First-principles data

With r2SCAN, we obtain for KCoMnTe2 (Cc) a bulk modulus B of 27 GPa. Calculations on TiNb<sub>10</sub>VB<sub>24</sub> (P-6m2, no. 187) (compare: mixture) with LDA against the same mixture relaxed again yield a ΔE<sub>LDA</sub> vs. competing-phase mixture of -14 meV atom⁻¹. Calculations on Cd<sub>16</sub>Ge<sub>16</sub>AsN<sub>31</sub> (P1, no. 1) with r2SCANh yield an average volume per atom of 13.3 Å3/atom. Calculations on Ta16CuGe4C8Se8 (R3m) with r2SCAN yield a net spin moment of 0.00 Bohr magnetons per atom. With HSE06, we obtain for Ag<sub>2</sub>Cd<sub>2</sub>P<sub>3</sub>S<sub>9</sub> (C2, no. 5) a calculated energy gap of 2.87 eV. Calculations on Cu<sub>18</sub>Au<sub>6</sub>TlTe (Amm2, no. 38) with r2SCAN yield a weighted surface energy of the Wulff shape of 0.48 J/m^2, a percentage of total facet area from the dominant form in the equilibrium morphology of 72 %, a flatness of the Wulff polyhedron of 5.22, a particle elongation (Gibbs–Wulff construction) of 1, a sphericity Ψ of the equilibrium particle shape of 0.61 and a formation energy of a 5 nm nanoparticle of 0.062 eV/atom. Calculations on CsLi<sub>14</sub>TaSb<sub>4</sub>S<sub>20</sub> (P2<sub>1</sub>, no. 4) with r2SCAN+rVV10 yield a bulk modulus B of 28 GPa. Calculations on MnAs (F-43m) with r2SCAN yield a volumetric mass density of 4.61 g/cm3, an energy above the convex hull of competing phases of 282 meV atom⁻¹, a cohesive energy of 3.21 eV/atom and a DOS at the Fermi level of 0.35 per eV per atom. Experiment gives MnAs (phase not stated) a density of 6.18 g/cm³ (hexagonal). Calculations on a (100)-oriented BeGa<sub>2</sub>Se<sub>4</sub> surface (I-4, no. 82) (slab: large) with the study of adsorption in HSE06+D4 (starting from r2SCAN+rVV10's structures) yield a HSE06-D4 adsorption energy of CO of -0.84 eV. Calculations on Ba<sub>2</sub>Sr<sub>4</sub>Al<sub>3</sub>Sb<sub>3</sub>O<sub>18</sub> (P-3m1, no. 164) with r2SCAN yield a calculated energy gap of 3.56 eV. With r2SCAN, we obtain for BaLaPt<sub>2</sub>Si<sub>6</sub> (P4mm, no. 99) an average volume per atom of 19.0 Å3/atom. With r2SCAN, without spin-orbit coupling, over all directions, we obtain for HP1-SiS<sub>2</sub> an effective mass of electrons of 0.76 m_0.